[HSE06+D3(BJ)] H2ILu [R-3m, no. 166]: formation enthalpy = -1.14 eV/atom